NiHfP2 (P4/nmm)
functional: HSE06 hybrid DFT
density of states within about 0.4 eV of the Fermi level: 0.255 states/eV per atom

HfZrCoAs, (100)-oriented slab, film thickness ~10 Å, plane indexed on the ordered lattice, Bi replacing the outermost As atoms
functional: GGA-PBEsol
work function: 4.09 eV

Li$_{2}$OsCl$_{6}$ (R$\bar{3}$, no. 148)
functional: r2SCAN meta-GGA
density of states within about 0.2 eV of the Fermi level: 0.500 states/eV per atom
spin polarisation near the Fermi level: -100 %
largest spin moment on one atom: 1.313 μB

Mg2RuPt9 (P4/mmm), Ag substituting for Pt (site 3 of 4), 1 in 18
functional: OFR2
remark: doubtful: it includes the strain energy of another functional's geometry
substitution energy: 0.62 eV

HgZn$_{3}$S$_{3}$Se (P3m1, no. 156)
functional: TM
remark: doubtful: it includes the strain energy of another functional's geometry
formation energy: -0.55 eV per atom

SrFeRhP2 (I-4m2)
functional: HSE06 hybrid DFT
volume: 17.2 Å³ per atom

Ti$_{3}$Te$_{2}$ (I4/mmm, no. 139), neutral Te-site vacancy (VTe), Ti-rich limit, 45-atom supercell
functional: mBEEF
remark: doubtful: it includes the strain energy of another functional's geometry
formation energy: 0.93 eV

GdSi (gadolinium monosilicide) (Pnma, no. 62), (010) facet, 3.8 Å thick film
functional: GGA-PBEsol
largest spin moment on one atom: 6.970 μB